formula; space group; system; functional; magnetic moment of the yttrium atom in the minimum-energy configuration [Bohr magnetons]; ΔV_rel (ground state) [Å^3]; shortest Y–Al interatomic distance in the most stable configuration [Å]; shortest Y–Ru interatomic distance in the most stable configuration [Å]
Ru2Al3; I4/mmm; Y migration by the vacancy mechanism, on Ru's site, paired with a vacancy of Ru; r2SCAN; 0; 13.3; 2.68; 3.39